Calculated properties

A Ga atom (bonded to 4 O at 1.81 to 1.95 Å; 3.4 Å from the defect's centre; 3.6 Å into the amorphous InGaZnO4 from the interface) at an O vacancy with 2 N in place of 2 O beside it (charge 0; 1.0 Å into the amorphous InGaZnO4 from the interface) in a stack of amorphous SiO2 on amorphous InGaZnO4 was studied in r²SCAN ΔSCF on HSE06 geometries (remark: atoms' shifts narrowly missed their lab check; one small model of the interface; includes a wider rearrangement of the stack), where its Ga 2p core-electron binding energy shift (ΔCEBE), zeroed at the interior average of the amorphous InGaZnO4 film without the defect equals -0.04 eV. Within ωB97M-V/SMD//B3LYP-D4, the transition state in the aqueous oxidation of the Ge-Ge bond of GeH2(GeH3)-GeH3 (a cluster model of germanium) by H2O2 (4 further explicit waters, etchant at 1 mol/L, one-step oxidation; at this point: 2 Ge-O bonds form, Ge-Ge breaks and O-O breaks) is found to have a Ge-Ge Wiberg bond order (bond to the leaving group) of 0.78, an IAO charge on the central Ge atom of 0.22 e, an IAO-derived partial atomic charge on the Ge being displaced of 0.35 e and a bond order (Wiberg) of the nascent Ge–O bond of 0.22. Within r2SCAN meta-GGA, Tc on Zr's site in monoclinic ZrO2 (P21/c) (net spin 1 μB at charge +2 and 2 μB at charge +1) (remark: such values missed their lab check) is found to have a Franck–Condon relaxation energy in charge state +2 after a vertical transition from charge state +1 of 0.78 eV, a Huang–Rhys factor in charge state +2, starting from the geometry of charge state +1 of 17, an effective vibrational energy ħΩ of the charge +2 state along the +2/+1 configuration coordinate of 38 meV, a Franck–Condon relaxation energy in charge state +1 after a vertical transition from charge state +2 of 0.87 eV, a Huang–Rhys factor in charge state +1, starting from the geometry of charge state +2 of 19 and an effective vibrational energy ħΩ of the charge +1 state along the +2/+1 configuration coordinate of 39 meV. Within r²SCAN on r²SCAN+rVV10 geometries, a Cl atom (in Cl3Ti; bonded to Ti; accepting 2 H bonds from N; one of 2 alike) of the adsorbed product of the step N-H* + TiCl4 → N-TiCl3* + HCl on (10-10) surface of AlN with one NH2 group bound to each outermost aluminum atom and one hydrogen atom to each outermost nitrogen atom (coverage 1.08 per nm²) (remark: the product may have lower forms) is found to have a ground-state Bader charge of Cl of -0.72 e, a Q_Bader of Cl (final state, incl. core-hole charge) of 0.02 e, a change in adsorbate Bader electron population from the ground state to the core-hole state (overestimates electron transfer) of 0.20 and a spread of initial-state Cl 2p3/2 binding-energy shifts over like sites (maximum minus minimum) of 0.10 eV. Within r²SCAN+rVV10, tetragonal (P42/nmc) ZrO2:Sc,Cl with Sc at a cation-site fraction of 6.25% and Cl at an anion-site fraction of 3.12% (stress-free, one quasi-random Zr30Sc2O62Cl2 cell) (remark: the tetragonal cell is distorted, and is tetragonal only on average) is found to have a calculated density of 5.847 g/cm³ and an effective polar optical phonon frequency of 179 cm-1. MoP(PF3)3/β-Mo2N(001) (mixed Mo/N termination) was studied in RPBE//rev-vdW-DF2 (remark: the same calculation in rev-vdW-DF2 missed its lab check; some starts fell apart, so it may be short-lived), where its energy of formation from Mo(s), HF(g), PH3(g) and H2(g) equals -6.43 eV. near-interface N_O in an a-HfO2/a-InGa3Zn2O8 stack (2.3 Å into the amorphous InGa3Zn2O8 from interface 1, at a site bonded to 2 Ga + 1 In, Fermi level at the VBM of amorphous InGa3Zn2O8, against N2 molecules and O2 molecules) was studied in HSE06 hybrid DFT (remark: one site in one model; includes a wider rearrangement of the stack; not converged with the cell's size; not checked against measurements), where its defect formation energy in charge state +3 equals -2.57 eV, its defect formation energy in charge state +2 equals -0.09 eV, its defect formation energy in charge state +1 equals 1.97 eV and its defect formation energy in charge state -1 equals 6.81 eV. an O vacancy capturing one H in amorphous In-Al-O (In:Al = 2:1) (mean over sites) was studied in HISS + transition-state theory with r²SCAN prefactors (remark: a learned potential made the glass; not checked against measurements; in r2SCAN it would probably ionise first at some sites), where its log10 of the hop rate (s⁻¹) for the lowest-barrier H jump between metal atoms, charge state +1, 100 °C equals -3.8, its log10 of the hop rate (s⁻¹) for the lowest-barrier H jump between metal atoms, charge state +1, 250 °C equals 1.1 and its log10 of the hop rate (s⁻¹) for the lowest-barrier H jump between metal atoms, charge state +1, 400 °C equals 3.8. Within DFT (PBEsol), a single Ni adatom on Mo(100) is found to have a minimum adatom–Mo distance in the ground-state adsorption geometry of 2.46 Å, a vertical distance above the outermost atom of the clean surface, at the minimum-energy site of 1.01 Å, a Bader charge at the most stable site of -0.61 e and a Hirshfeld spin moment (absolute value) of the adsorbed atom at its global-minimum adsorption site of 0.00 μ_B. Within r²SCAN+rVV10 with HSE06 band edges, a Te_Sb center in Al2AsSb (P-4m2) (an ordered alloy, with the pure elements as reservoirs) (remark: not checked against measurements) is found to have a midgap formation energy of -0.43 eV and a thermodynamically stable charge state at EF = E_VBM + Eg/2 of 1 e. Within r2SCAN meta-GGA, Ti-doped Zn2SnO4 (P4122) with 3.12% of the Zn sites substituted (7.7×10²⁰ cm⁻³) (periodic array of neutral dopants, site beside 6 O, at the undoped r2SCAN lattice) (remark: not checked against measurements) is found to have a SOC correction to EF − EC in a rigid-band model of the pristine host at equal electron density of 0.000 eV. Si on La's site next to a vacancy of La in hexagonal La2O3 (P-3m1) (charge -1, spin 1/2, about C1 symmetry, nucleus: O with 1 O at 2.40 Å and 4 La at 2.40 to 2.51 Å, 2.4 Å from the atom with the most spin) was studied in r²SCAN on HSE06 geometries (remark: this charge is never the stable one), where its quadrupolar coupling constant χ of oxygen-17 equals -4.43 MHz and its Voronoi spin population of the atom equals 0.270 electrons. The reaction P(SiH3)3(g) → P(SiH3)2* + SiH3* (dissociative adsorption; P(SiH3)2 goes to the Si adatom and SiH3 to the Si rest atom) at an adatom and the nearest rest atom (bare Si and bare Si) on clean Si(111)-2×2 with adatoms (1.54 nm² cell) was studied in RPBE//r²SCAN+rVV10 (remark: r2SCAN+rVV10 missed its lab check on barriers; a spin crossing wasn't calculated), where its ETS − E(separated reactants) equals -0.01 eV and its reverse barrier equals 1.44 eV. A C_i center in α-As2Te3 (C2/m) was studied in r²SCAN+rVV10 (remark: the spin is unsure; a lower state may be missing), where its number of unpaired electrons (q = -2) equals 0.0. A W_Ti center in antiferrodistortive O3SrTi (charge +1, spin 1/2, about C1 symmetry, nucleus: O with 1 Ti at 1.96 Å, 1 W at 1.97 Å and 2 Sr at 2.72 to 2.81 Å, 1.97 Å from the atom with the most spin) was studied in HSE06 hybrid DFT (remark: some of the distortion may be the host's own), where its principal component of A(¹⁷O) with the smallest absolute value equals 1.16 MHz, its intermediate-magnitude principal value of the ¹⁷O hyperfine tensor equals 5.99 MHz, its oxygen-17 hyperfine interaction tensor eigenvalue farthest from zero equals 6.65 MHz and its A_iso^core(¹⁷O) equals -0.40 MHz. gaseous [CuI]2 (name: copper monoiodide dimer) was studied in binary-encounter-Bethe (BEB) theory on G0W0 levels//ωB97X-D3(BJ) (remark: not checked against measurements), where its σ_ion (total, electron impact, 10 eV) equals 0.254 Å², its σ_ion (total, electron impact, 12 eV) equals 1.45 Å², its σ_ion (total, electron impact, 15 eV) equals 3.66 Å², its σ_ion (total, electron impact, 20 eV) equals 6.64 Å², its σ_ion (total, electron impact, 30 eV) equals 10.8 Å² and its σ_ion (total, electron impact, 50 eV) equals 14.5 Å². Within HSE06 on r²SCAN+rVV10 geometries, sphalerite-structure AlN:(Ga,La) with 8.33 at.% Ga and 8.33 at.% La relative to all cations (stress-free, one quasi-random Al40Ga4La4N48 cell) (remark: this method missed its lab check) is found to have a calculated band gap (counting any defect levels) of 3.86 eV. gas-phase BCl3 addition to Nb((CH3)3CN)(N(CH3)2)3 forming Nb(BCl2NC(CH3)3)(N(CH3)2)3Cl was studied in transition-state theory with Eckart tunneling on ωB97M-V//ωB97X-D3(BJ) (remark: not checked against measurements; overstated, as the saddle lies below the reactants; may be far slower at low pressure), where its log₁₀ of the second-order rate constant (cm³ molecule⁻¹ s⁻¹) in the infinite-pressure limit at 100 °C equals -15.0, its log₁₀ of the second-order rate constant (cm³ molecule⁻¹ s⁻¹) in the infinite-pressure limit at 200 °C equals -15.1, its log₁₀ of the second-order rate constant (cm³ molecule⁻¹ s⁻¹) in the infinite-pressure limit at 300 °C equals -15.2 and its log₁₀ of the second-order rate constant (cm³ molecule⁻¹ s⁻¹) in the infinite-pressure limit at 400 °C equals -15.2. Within HSE06 hybrid DFT, nitrogen substituting for oxygen in amorphous gallium zinc oxide with Ga:Zn = 2:1 (at an O site originally bonded to Ga at 1.80 Å, Ga at 1.84 Å, Zn at 2.13 Å) (remark: a learned potential made the glass; not checked against measurements, and a related check on crystals missed; one site in one model) is found to have a (−1/+1) charge transition level above the VBM of 1.54 eV. Within ωB97M-V/C-PCM//B3LYP-D4, Ge–Si bond cleavage in Ge(OH)3-SiH3 (SiGe cluster model) by HF2⁻ and NH4⁺ in aqueous solution (3 further explicit waters, etchant at 1 mol/L, its parts already together, associative path) (remark: this method missed its lab check; the change with temperature is unreliable; ωB97M-V's barriers for Ge and SiGe are far above those from measured etch rates) is found to have a log10(k_Eyring/s⁻¹) per bond at 80 °C with 1 mol/L pre-associated etchant of -13.5. A lattice Si atom given an initial recoil energy in N2OSi2 (sinoite structure, axes c < b < a, bonded to 3 N and 1 O, 200-atom cell at 0 K, kicked about 3° off [010], 31° from pointing at a bonded neighbour, on a line that passes 0.9 Å from the N atom 1.5 Å ahead, one trajectory after a recoil of 51.4 eV) was studied in RPBE on r²SCAN geometries (remark: not checked against measurements), where its trajectory maximum of E_pot − E_pot(perfect crystal) equals 36.46 eV. Within HSE06 hybrid DFT, a Zn_Hf center in zircon-type HfO4Si (charge -1, spin 1/2, about Cs symmetry, nucleus: O with 1 Si at 1.57 Å and 1 Hf at 2.09 Å, 2.54 Å from the atom with the most spin) (remark: this charge is never the stable one; the sign means little, as η is near 1) is found to have a quadrupolar coupling constant χ of oxygen-17 of 3.26 MHz and a nuclear quadrupole coupling asymmetry η of 0.92. An O atom (of a hydroxyl; neighbours Ga at 1.89 Å (which has 4 O), Ga at 1.92 Å (4 O); H at 0.973 Å; 0.97 Å from the defect) at interstitial H (charge +1; as a hydroxyl; nearest metals Ga at 2.4 Å, Ga at 2.5 Å, Ga at 2.7 Å, Ga at 3.0 Å and Ga at 3.5 Å) in non-crystalline Ga2O3 (1 eV broadening, energy scale calibrated to ZnO's measured peak) was studied in LAK with a full core hole on r²SCAN geometries (remark: such values missed their lab check; a learned potential made the glass; includes a lasting rearrangement of the glass), where its O K-edge absorption onset at a cross section of 0.25 Mb equals 534.47 eV, its centre of gravity of the oxygen K-edge X-ray absorption spectrum over 528–548 eV equals 539.44 eV, its O K-edge XAS peak position (1st of 2 peaks) equals 536.5 eV and its O K-edge XAS peak position (peak 2 of 2) equals 539.9 eV. InAs (F-43m) with Sb on 1.56% of the As sites (2.8×10²⁰ cm⁻³) (periodic array of neutral dopants, at the undoped r2SCAN+rVV10 lattice, no spin-orbit coupling) was studied in r2SCAN meta-GGA (remark: not checked against measurements), where its host-band free-carrier count per dopant equals 0.00.